Computed values

| compound | space group | system | theory | remark | result |
|---|---|---|---|---|---|
| free-standing rutile (P42/mnm) TiO2(110) slab with 6 cation layers | - | 2×1 cell, bare, doped with 1 Hf for Ti per 38 Å² cell, dopants in the second cation layer | one-shot HSE06 on r²SCAN+rVV10 orbitals and geometries | the same calculation in r2SCAN+rVV10 missed its lab check | segregation energy from the film's middle (negative if favorable) -0.042 eV per Hf |
| a-In–Ga–Zn–O with cation ratio In:Ga:Zn = 3:2:1 | - | O atom (bonded to 4 In; 3.95 Å from the defect) at an O vacancy holding one H (charge +1; as H on metal; the missing O was bonded to 4 In; nearest metals In at 2.0 Å, In at 2.2 Å, In at 2.2 Å, In at 2.3 Å and Ga at 3.3 Å) | r²SCAN | such values missed their lab check; a learned potential made the glass | ¹⁷O QCC (C_Q) 2.69 MHz; asymmetry parameter η of the electric field gradient tensor 0.85 |
| amorphous Ga-Zn oxide (Ga:Zn = 2:1) | - | O atom (bonded to 1 Ga and 2 Zn at 1.79 to 2.00 Å), defect-free, quenched sample 3 | LAK on r²SCAN geometries | such values missed their lab check; a learned potential made the glass; the sign means little, as η is near 1 | ¹⁷O QCC (C_Q) -4.24 MHz |
| AlN | - | oxygen–zinc complex (O_N–Zn_Al), charge +1, spin 1/2, about Cs symmetry, nucleus: N with 4 Al at 1.89 Å, 2.95 Å from the atom with the most spin, mean of 2 alike | HSE | - | ¹⁴N isotropic hyperfine coupling constant 1.91 MHz; nitrogen-14 anisotropic hyperfine parameter (A∥ − a)/2 2.48 MHz; ¹⁴N nuclear quadrupole coupling constant 0.33 MHz; η_Q 0.16; N↑ − N↓ in the atom's Voronoi cell 0.044 electrons; spin-up minus spin-down s occupation in the atom's PAW sphere 0.001 electrons |
| Si/Ce co-doped orthorhombic Pbcn HfO2 with 3.12% Si and 3.12% Ce on the cation sites | - | stress-free, one quasi-random Hf30SiCeO64 cell | r²SCAN+rVV10 | - | CN_eff(O) 2.9; mean bond length at O sites 2.069 angstrom |
| alpha-quartz GeO2 | P3121 | Al migration by the interstitial mechanism, path: the lowest for long-range travel along one line, charge +3 | GGA-PBEsol | a rival form or path lies close; not checked against measurements | volume of migration, defined as +∂E_m/∂p -2.2 Å3; dE_m/dε for in-plane biaxial strain, (001) plane (ε > 0 in tension) -1 meV/%; smallest signed change in migration barrier per unit tensile strain over all orientations, uniaxial stress along [100] -13 meV/%; maximum strain derivative of the migration barrier over orientations, uniaxial stress along [100] (tensile strain positive) 13 meV/% |
| amorphous Al2O3 between W(110) electrodes with 6.2 more O per nm² | - | W atom (bonded to 2 O at 2.02 to 2.10 Å and 7 W at 2.67 to 3.20 Å; bonded to the added O; in the electrode's outer plane) at interstitial O (1.3 Å outside the electrode's outer plane) in a stack | r²SCAN ΔSCF | atoms' shifts narrowly missed their lab check; one small model of the interface; the stack has a lower, rebuilt form | W 4f7/2 BE (vs. E_F, calibrated to one measured line) 31.49 eV; W 4f core-level shift (CLS) referenced to the mean binding energy within the electrode in the absence of the defect 0.38 eV |
| Re | P63/mmc | free-standing 1.34 nm thick (0001) film, 6 atomic layers, 300 K, current along [11-20] | PBEsol on rescaled r²SCAN geometries | not checked against measurements | ballistic conductance normalised to width 20.6 G₀/nm; conductance per unit cross-section in the ballistic limit 1.20 ×10¹⁵ S/m²; conductance per unit cross section relative to bulk in the ballistic limit 1.03; conductivity relative to bulk at the same constant relaxation time 1.14 |
| splitting of surface-bound HCOOH into surface-bound COOH and one hydrogen adatom on iridium (111) precovered with methylcyclopentadienyl at an areal density of 1.9 nm⁻² | - | 1.61 nm² cell | r²SCAN+rVV10//rev-vdW-DF2 | the same calculation in rev-vdW-DF2 missed its lab check on clean surfaces' barriers; the clean surface's cell may differ in width | transition-state energy relative to that on the clean surface, both referenced to the gas phase -0.19 eV |
| gas-phase abstraction Rh(MeCp)(chd) + O → Rh(cyclo[CH2CHCHCHCHCH])(MeCp) + OH | - | chd: 1,3-cyclohexadiene | ωB97M-V//ωB97X-D3(BJ) | - | quantum tunnelling correction factor at 100 °C from the Eckart model for the highest transition state 1; quantum tunnelling correction factor at 200 °C from the Eckart model for the highest transition state 1; quantum tunnelling correction factor at 300 °C from the Eckart model for the highest transition state 1; quantum tunnelling correction factor at 400 °C from the Eckart model for the highest transition state 1 |
| Pb monomer on bare RuAl(110) | - | - | transition-state theory on r²SCAN+rVV10 with rev-vdW-DF2's prefactor | this method missed its lab check on barriers; the program warned about an electronic state; the slab's magnetism may be an artefact | Γ_hop per path in the second easiest direction at 25 °C 560 s⁻¹; Γ_hop per path in the second easiest direction at 100 °C 51000 s⁻¹; Γ_hop per path in the second easiest direction at 250 °C 8.7e+06 s⁻¹; Γ_hop per path in the second easiest direction at 400 °C 1.5e+08 s⁻¹ |
| step TaBr5* + H* → TaBr4* + HBr* on Si-terminated TaSi2(10-12) at a pre-existing H coverage of 13.8 per nm² | - | 1.53 nm² cell | harmonic transition-state theory on r²SCAN+rVV10//rev-vdW-DF2 | the same calculation in rev-vdW-DF2 missed its lab check on clean surfaces' barriers; it may split as it lands; the surface itself rearranges; the barrier may be too high, as the path starts above the reactants' lowest state; the layer rearranges into a higher form than its reference, and a lower one may exist; may be too fast, as any rise to the separated fragments isn't counted | log10(k_f/s⁻¹) at 200 °C, per site at unit coverages -2.7; log10(k_f/s⁻¹) at 300 °C, per site at unit coverages 0.2; log10(k_f/s⁻¹) at 400 °C, per site at unit coverages 2.2 |
| γ-InSe (R3m) with 2 % of the In atoms substituted by Si, i.e. 3.4×10²⁰ Si per cm³ | - | bulk layered crystal, periodic array of neutral dopants, site beside 3 Se and 1 In (in its layer's lower half, along z), at the undoped r2SCAN+rVV10 lattice, site symmetry 3m, no spin-orbit coupling | r²SCAN on r²SCAN+rVV10 geometries | the same calculation in HSE06 missed its lab check; another form is close in energy, and other methods may prefer it | theoretical shift in bandgap energy from the undoped to the doped crystal (host-like band edges) -0.024 eV |
| a shorted capacitor of tetragonal (P4mm) PbZr0.5Ti0.5O3 (001) between Cu(001) electrodes | - | 16 cation planes thick, ending in (Zr,Ti)O2 below and PbO above, ordered alloy, fcc Cu strained to fit the film, single domain, polarized toward the top interface | r²SCAN+rVV10 | the same calculation in HSE06 missed its lab check | electron Schottky barrier height with polarization pointing away from the interface 1.44 eV; conduction-band offset from the electrode Fermi level (P toward the interface) 0.96 eV; Φ_p (P pointing away from the interface) 1.37 eV; hole barrier height for polarization directed toward the interface 1.85 eV |
| monoclinic ZrO2 | P21/c | magnesium–niobium complex (Mg_Zr–Nb_Zr), charge -2, spin 1/2, about C1 symmetry, nucleus: O with 3 Zr at 2.13 to 2.27 Å and 1 Nb at 2.19 Å, 2.19 Å from the atom with the most spin | r²SCAN on HSE06 geometries | the sign means little, as η is near 1 | e²qQ/h for ¹⁷O 0.99 MHz |
| the aqueous cleavage of the Si-Si bond of SiH3-SiH3 (a cluster model of silicon) by OH⁻ | - | 6 further explicit waters, etchant at 1 mol/L, associative path | r²SCAN-D4/SMD//B3LYP-D4 | this method missed its lab check; the change with temperature is unreliable | log10(k_Eyring/s⁻¹) per bond at 80 °C with 1 mol/L etchant 3.8 |
| orthorhombic TiSi2 | Fddd | S trapped at a vacancy of Ti | RPBE on rescaled r²SCAN geometries | not checked against measurements; the lowest interstitial has a host atom off its site, which may take a high barrier to reach | log10 of the vacancy concentration per host atom required to trap 50% of the S at 800 °C -11.2 |
| As2Se3 with an amorphous structure | - | reaction Se-Se + HCl → Se-Cl + H-Se of one molecule with one Se-Se bond, at one 2.33 Å bond picked as typical, with the attacked Se bonded to 1 Se and 1 As, and the leaving Se to 1 Se and 1 As at an angle of 108° to the bond, before the molecule comes | r²SCAN+rVV10 | a learned potential made the glass | net atomic charge on the attacked Se (Bader) -0.15 e; Bader charge of the leaving selenium -0.17 e |
| tetragonal TiSrO3 | - | manganese at the titanium position, net spin 4 μB at charge -1 and 5 μB at charge -2 | HSE | depends on the cell's size; may include a distortion of the host itself; from an extrapolated curve; such values missed their lab check | relaxation energy in charge state -2, from the equilibrium geometry of charge state -1 1.35 eV; mean number of phonons emitted (Huang–Rhys factor) on relaxing in charge state -2 from the charge -1 geometry 33 |
| near-interface W_Ga plus H in an a-HfO2/a-InGaZnO4 stack | - | 1.4 Å into the amorphous InGaZnO4 from interface 1 | TASK | one site in one model; one charge is only metastable; the glass itself may hold the carrier; includes a wider rearrangement of the stack; an unsure charge correction; not checked against measurements | ε(+4/+3) − E_VBM, a-InGaZnO4 2.96 eV |
| atomic H on Al(CH3)-precovered (2.0 nm⁻²) Al/Rh-terminated RhAl(110) | - | 1.01 nm² cell | r²SCAN+rVV10//rev-vdW-DF2 | the same calculation in rev-vdW-DF2 missed its lab check on clean surfaces | formation energy referenced to gas-phase H2 -0.62 eV; ΔE_ads relative to the clean surface (positive = weaker adsorption) -0.02 eV |
| clean Cu(111) | - | O atom (bonded to C and Hf, and to Cu of the surface; one of 2 alike) of intact adsorbed Hf(OtBu)4, coverage 0.67 per nm² | RPBE ΔSCF on r²SCAN+rVV10 geometries | its lab check passed, but had no case like this | O 1s binding energy (referenced to the Fermi level, calibrated to one measured line) 530.66 eV |
| free-standing (001) slab of polar orthorhombic (Pca21) ZrO2 with 6 cation layers | - | polar axis c, 1×2 cell, with 2 × (OH⁻ added on the positive face and H⁺ added on the negative face), doped with 2 Lu for Zr and 1 O vacancy per 53 Å² cell, dopants in the outermost cation layer at the polarization's negative face | one-shot HSE06 on r²SCAN+rVV10 orbitals and geometries | the same calculation in r2SCAN+rVV10 missed its lab check; the doped film is only metastable with the dopants in the middle; includes a rearrangement of a face with the dopants in the middle | segregation energy of Lu from the film's middle, negative if favorable -0.141 eV per Lu |
| GaAl7N8 | Cm | Re on Ga's site, an ordered alloy | DD-RSH-CAM | - | minimum Re–N interatomic distance in charge state -2 1.85 angstrom; displacement of Re from the lattice site in charge state -2 0.62 angstrom |